Computed values

- amorphous In-Zn oxide (In:Zn = 1:1), H atom (neighbours In at 1.76 Å (which has 3 O), Zn at 2.09 Å (4 O); nearest O at 2.40 and 2.58 Å) at an O vacancy with one H 2.7 Å away (charge 0; as H on metal; the missing O was bonded to 2 In and 1 Zn; the metals nearest to the vacant site are In at 1.7 Å, Zn at 2.1 Å, In at 2.2 Å, In at 3.1 Å and Zn at 3.7 Å): LAK on r2SCAN geometries (remark: not checked against measurements; a learned potential made the glass; this form is never the stable one in HSE06) ¹H isotropic hyperfine parameter a 226 MHz, ¹H hyperfine coupling tensor principal component (smallest in magnitude) 224 MHz, principal hyperfine parameter A_ii of ¹H (second largest in magnitude) 226 MHz, ¹H HFCC (largest-magnitude principal component) 227 MHz
- amorphous In-Ga-Zn oxide (In:Ga:Zn = 1:3:2), H atom (neighbours Ga at 1.69 Å (which has 3 O), Ga at 1.73 Å (3 O); nearest O at 2.63 and 2.64 Å) at an O vacancy holding one H (charge 0; as H on metal; the missing O was bonded to 1 In and 2 Ga; nearest metals Ga at 1.8 Å, Ga at 2.0 Å, In at 2.4 Å, Zn at 3.3 Å and In at 3.6 Å): LAK on r2SCAN geometries (remark: not checked against measurements; a learned potential made the glass; this form is never the stable one in HSE06) ¹H isotropic hyperfine parameter a 19.2 MHz, ¹H hyperfine coupling tensor principal component (smallest in magnitude) 15.4 MHz, principal hyperfine parameter A_ii of ¹H (second largest in magnitude) 16.3 MHz, ¹H HFCC (largest-magnitude principal component) 25.9 MHz
- amorphous indium gallium zinc oxide with an atomic ratio of In:Ga:Zn = 1:3:6, H atom (neighbours Zn at 1.63 Å (which has 3 O), Zn at 1.70 Å (3 O); nearest O at 2.79 and 2.89 Å) at an O vacancy holding one H (charge 0; as H on metal; the missing O was bonded to 4 Zn; nearest metals Zn at 1.8 Å, Zn at 2.2 Å, Zn at 2.8 Å, Zn at 2.9 Å and In at 3.4 Å): r2SCAN (remark: not checked against measurements; a learned potential made the glass; it may ionize in a larger cell; this form is never the stable one in HSE06) ¹H isotropic hyperfine parameter a 16.1 MHz, ¹H hyperfine coupling tensor principal component (smallest in magnitude) 14.3 MHz, principal hyperfine parameter A_ii of ¹H (second largest in magnitude) 14.5 MHz, ¹H HFCC (largest-magnitude principal component) 19.5 MHz
- low-density a-InGaZnO₄ (ρ = 4.75 g/cm³), H atom (neighbours In at 1.79 Å (which has 4 O), In at 2.16 Å (5 O); nearest O at 2.80 and 2.82 Å) at an O vacancy holding one H (charge 0; as H on metal; the missing O was bonded to 2 In, 1 Ga and 1 Zn; nearest metals In at 1.9 Å, In at 2.5 Å, Zn at 2.6 Å, Ga at 2.9 Å and Zn at 3.4 Å): LAK on r2SCAN geometries (remark: not checked against measurements; a learned potential made the glass; it may ionize in a larger cell; this form is never the stable one in HSE06) ¹H isotropic hyperfine parameter a 12.8 MHz, ¹H hyperfine coupling tensor principal component (smallest in magnitude) 12.1 MHz, principal hyperfine parameter A_ii of ¹H (second largest in magnitude) 12.3 MHz, ¹H HFCC (largest-magnitude principal component) 14.0 MHz
- a-InZnO (In:Zn = 2:1), H atom (neighbours In at 1.82 Å (which has 4 O), In at 2.01 Å (5 O); nearest O at 2.74 and 2.82 Å) at an O vacancy holding one H (charge 0; as H on metal; the missing O was bonded to 3 In; nearest metals In at 2.1 Å, In at 2.2 Å, In at 2.8 Å, In at 2.9 Å and In at 3.5 Å): r2SCAN (remark: not checked against measurements; a learned potential made the glass; the structure isn't a minimum in HSE06; this form is never the stable one in HSE06) ¹H isotropic hyperfine parameter a 30.3 MHz, ¹H hyperfine coupling tensor principal component (smallest in magnitude) 27.5 MHz, principal hyperfine parameter A_ii of ¹H (second largest in magnitude) 28.0 MHz, ¹H HFCC (largest-magnitude principal component) 35.3 MHz
- amorphous In-Zn oxide (In:Zn = 5:1), H atom (neighbours In at 2.07 Å (which has 5 O), In at 2.15 Å (5 O), In at 2.25 Å (4 O); nearest O at 2.60 and 2.69 Å) at an O vacancy with one H 2.5 Å away (charge 0; as H on metal; the missing O was bonded to 3 In and 1 Zn; the metals nearest to the vacant site are In at 2.0 Å, In at 2.4 Å, In at 2.5 Å, In at 2.5 Å and Zn at 3.7 Å): r2SCAN (remark: not checked against measurements; a learned potential made the glass; it may ionize in a larger cell; this form is never the stable one in HSE06) ¹H isotropic hyperfine parameter a 79 MHz, ¹H hyperfine coupling tensor principal component (smallest in magnitude) 76.6 MHz, principal hyperfine parameter A_ii of ¹H (second largest in magnitude) 77.5 MHz, ¹H HFCC (largest-magnitude principal component) 82.8 MHz
- amorphous indium gallium zinc oxide with an atomic ratio of In:Ga:Zn = 3:1:1, H atom (neighbours Zn at 1.73 Å (which has 3 O), In at 1.98 Å (5 O); nearest O at 2.72 and 2.83 Å) at an O vacancy holding one H (charge 0; as H on metal; the missing O was bonded to 2 In and 2 Zn; nearest metals Zn at 1.9 Å, In at 2.3 Å, In at 2.3 Å, Zn at 2.5 Å and Zn at 3.1 Å): r2SCAN (remark: not checked against measurements; a learned potential made the glass; it may ionize in a larger cell; this form is never the stable one in HSE06) ¹H isotropic hyperfine parameter a 83.5 MHz, ¹H hyperfine coupling tensor principal component (smallest in magnitude) 79.8 MHz, principal hyperfine parameter A_ii of ¹H (second largest in magnitude) 81.6 MHz, ¹H HFCC (largest-magnitude principal component) 89.3 MHz
- amorphous indium gallium zinc oxide with an atomic ratio of In:Ga:Zn = 1:1:2, H atom (neighbours Zn at 1.69 Å (which has 3 O), Zn at 1.75 Å (4 O); nearest O at 2.57 and 2.82 Å) at an O vacancy with one H 4.7 Å away (charge 0; as H on metal; the missing O was bonded to 1 In and 2 Zn; the metals nearest to the vacant site are In at 1.6 Å, Zn at 2.2 Å, Zn at 2.4 Å, Zn at 3.1 Å and Ga at 3.4 Å): LAK on r2SCAN geometries (remark: not checked against measurements; a learned potential made the glass; it may ionize in a larger cell; this form is never the stable one in HSE06) ¹H isotropic hyperfine parameter a 11.9 MHz, ¹H hyperfine coupling tensor principal component (smallest in magnitude) 11.1 MHz, principal hyperfine parameter A_ii of ¹H (second largest in magnitude) 11.6 MHz, ¹H HFCC (largest-magnitude principal component) 13.0 MHz
- amorphous In-Ga oxide (In:Ga = 3:1), H atom (neighbours Ga at 1.54 Å (which has 3 O); nearest O at 2.26 and 2.53 Å) at an O vacancy with one H 3.9 Å away (charge 0; as H on metal; the missing O was bonded to 1 In and 2 Ga; the metals nearest to the vacant site are Ga at 1.4 Å, In at 2.2 Å, In at 2.5 Å, In at 2.6 Å and In at 3.6 Å): r2SCAN (remark: not checked against measurements; a learned potential made the glass; this form is never the stable one in HSE06) ¹H isotropic hyperfine parameter a 19.3 MHz, ¹H hyperfine coupling tensor principal component (smallest in magnitude) 17.8 MHz, principal hyperfine parameter A_ii of ¹H (second largest in magnitude) 18.9 MHz, ¹H HFCC (largest-magnitude principal component) 21.4 MHz